DFT results

amorphous InGaZnO4, O atom (bonded to 3 In and 1 Ga at 1.91 to 2.33 Å), defect-free, quenched sample 6
functional: DFT (r2SCAN)
remark: such values missed their lab check; a learned potential made the glass
quadrupole coupling C_Q of ¹⁷O: 2.49 MHz
field-gradient asymmetry η: 0.57